Simulation summary

* missing O atom near the interface of amorphous Al$_{2}$O$_{3}$ with amorphous InGaZnO$_{4}$, 0.7 Å into the amorphous InGaZnO4 from interface 2: HSE06 (remark: one site in one model; shallow levels aren't counted; a lower structure may be missing) stable charge across the gap of amorphous InGaZnO4 2 e